Calculated properties

[BEEF-vdW] Lu₂BiSbO₈ (C2): mean electron mass = 0.33 electron masses
[r2SCAN meta-GGA] ordered GaP₀.₂As₀.₂Sb₀.₆ (Imm2): mean electron mass = 0.04 electron masses
[DFT (PBEsol)] ordered Rb₀.₅Na₀.₅Br (P4/nmm): energy of formation = -1.69 eV per atom
[DFT (PBEsol)] RbLi₂Bi (Pmmn): volume = 30.3 Å³ per atom